HISS run on La3ZnCd (Cmcm) finished: near-Fermi-level density of states (DOS, window half-width ≈ 0.4 eV) = 0.871 states/eV per atom, max. Γ phonon freq. (computed cell) = 138.5 1/cm, La3Zn2–La3Cd2 mixing energy (I4/mmm endmembers as reference) = 14.15 meV/atom
HSE06 run on Ir3Sn2Pb (No. 155) finished: near-Fermi-level density of states (DOS, window half-width ≈ 0.4 eV) = 0.330 states/eV per atom